Calculated properties

Cl1 Ni1 O1, 2D form, at the lattice parameters of CrOCl / PBEsol / average DOS within approximately ±0.2 eV of the Fermi level: 0.730 states/eV per atom / spin polarisation in the vicinity of the Fermi level: 25.95 %
Se3 W1 [P21/c, no. 14] / PBEsol / ΔEf: -0.1 eV per atom